Computed values

Compound, Space group, System, Functional, V/N [A^3/atom]
MnTi2SnO6, R3, "biaxial ε_∥ = +2%, (0001) plane", GGA-PBEsol, 11.6